Task: estimate the GGA-PBEsol result for a (10-11) slab of Zn2SrSb2 in P-3m1, trigonal (13.8 Å slab).
Answer: valence band maximum below the vacuum level 4.16 eV

Q: What does PBE+D3 give for the (001) surface of rock-salt NaBr in Fm-3m (5.9 Å film)?
A: The valence band maximum below the vacuum level is 6.51 eV.

Q: What does PBEsol+D3 give for a freestanding sheet of CdCl2 in R-3m, rhombohedral (2 ML)?
A: The valence band maximum below the vacuum level is 8.08 eV.

Task: estimate the GGA-PBEsol result for a (100) slab of Zn3SSe2 in Cmc2_1, orthorhombic (11.7 Å slab).
Answer: valence band maximum below the vacuum level 5.89 eV

Q: What does PBE+D3(BJ) give for a freestanding sheet of ordered In0.5Ga0.5Se in R3m, rhombohedral (3 ML) (remark: doubtful)?
A: The valence band maximum below the vacuum level is 5.65 eV.

Task: estimate the PBE+D3(BJ) result for a (110) slab of GaAs (18.4 Å slab).
Answer: valence band maximum below the vacuum level 4.87 eV
As measured, the (110) surface of GaAs (F-43m) has an ionisation energy of 5.47 eV ((110) face, 300 K, photoelectric threshold).

Task: estimate the HSE result for a (010) film of RuTe2 (about 13 Å thick, with S for the outermost Te).
Answer: valence band maximum below the vacuum level 5.30 eV

Q: What does GGA-PBE give for a (10-10) slab of HgTe in P3_221, trigonal (5.5 Å slab)?
A: The valence band maximum below the vacuum level is 4.33 eV.
In the lab, HgTe (F-43m) shows an ionisation energy of 5.5 eV (photoelectric threshold).